First-principles data

compound & case & method & remark & result \\
\hline
amorphous Si3N4 with 4.3 NH2 and 4.3 NH per nm² & reaction Ru(tmm)(CO)3 → Ru(tmm)(CO)2* + CO (Ru(tmm)(CO)3 = tricarbonyl(trimethylenemethane)ruthenium) at a full inhibitor layer of hexafluoroacetylacetone (enol) (bound by Hhfac + NH2* → C5HO2F6* + NH3; 1.7 per nm²), 1.16 nm² cell, gas at 10 Pa & transition-state theory on rev-vdW-DF2//r2SCAN+rVV10 & not checked against measurements; an unconfirmed saddle; its edge-sharing tetrahedra may be unusually reactive; one patch of a glass that a learned potential made; the slab has a lower form; with estimated vibrations & log10(r_net / s⁻¹) per site at 150 °C, competing reactions neglected -26.6; log10(r_net / s⁻¹) per site at 250 °C, competing reactions neglected -21.5; log10(r_net / s⁻¹) per site at 350 °C, competing reactions neglected -18.1 \\
silicon (100) surface, initially bare with p(2×2) buckled dimers, after adsorption of 5.1 × 10¹⁴ HCl molecules/cm² & removal of one surface atom as SiCl4(g), 1.18 nm^2 surface supercell & RPBE//r2SCAN+rVV10 & not checked against measurements; a rebuilt layer, which a real surface needn't reach; an upper bound & lowest-energy removal cost among the sites examined, any ligands taken off the surface 2.54 eV \\
an O vacancy in amorphous In-Ga-Zn oxide (In:Ga:Zn = 1:3:2) & 168-atom sample no. 8 & HISS + transition-state theory with r2SCAN prefactors & a learned potential made the glass; not checked against measurements & base-10 logarithm of the defect diffusivity in cm²/s at 100 °C in the +2 charge state -23.9; base-10 logarithm of the defect diffusivity in cm²/s at 200 °C in the +2 charge state -19.0; base-10 logarithm of the defect diffusivity in cm²/s at 300 °C in the +2 charge state -15.8; base-10 logarithm of the defect diffusivity in cm²/s at 400 °C in the +2 charge state -13.6 \\
amorphous SiO2 with 1.4 free OH per nm² & etch step (*O)3SiF + HF(g) + HF(g) → (*O)2SiF2 + *OH + HF(g) (HF breaking the Si-O back bond, with a second HF as the proton's relay), at the Si that starts bonded to F at 1.58, O at 1.63, O at 1.63 and O at 1.65 Å, whose 1.65 Å bond breaks, 1.45 nm² cell & HSE06-D3(BJ)//r2SCAN+rVV10 with a ωB97M-V cluster correction & r2SCAN+rVV10 missed its lab check on barriers; a lower path may exist; one patch of a glass that a learned potential made; one site of one small amorphous model; other bonds change too; the surface is metastable, as it has a lower form & transition-state energy relative to the separated reactants 0.45 eV; Ea,rev (from adsorbed products) 2.94 eV \\